Computed values

1. MoW2O9 (Cmmm), at a pressure of 7.5 GPa: PBE a-axis length 7.349 angstrom, lattice constant b 12.70 angstrom, length of lattice vector c 3.787 angstrom, volumetric mass density 5.711 g/cm³, nearest-neighbor distance averaged over all atoms 1.893 angstrom, distance from tungsten to the closest atom in its first coordination shell 1.894 angstrom
2. Al12NbTaTi2 (Pmmm), uniaxial [100] strain of +2%: r2SCAN a-axis length 3.900 angstrom, lattice constant b 7.590 angstrom, length of lattice vector c 8.548 angstrom, volumetric mass density 4.551 g/cm³, nearest-neighbor distance averaged over all atoms 2.720 angstrom, distance from aluminum to the closest atom in its first coordination shell 2.718 angstrom
3. ordered Sn0.25Ge0.75O2 (C2/m), uniaxial [001] strain of -0.5%: LDA a-axis length 8.916 angstrom, lattice constant b 5.920 angstrom, length of lattice vector c 4.462 angstrom, volumetric mass density 6.551 g/cm³, nearest-neighbor distance averaged over all atoms 1.895 angstrom, distance from tin to the closest atom in its first coordination shell 2.011 angstrom
4. Ti2InRbO6 (I-42m), at a pressure of 4 GPa: PBE a-axis length 5.457 angstrom, length of lattice vector c 7.827 angstrom, volumetric mass density 5.586 g/cm³, nearest-neighbor distance averaged over all atoms 2.075 angstrom, mean distance d_avg of the 6 nearest atoms from the Ti site 1.992 angstrom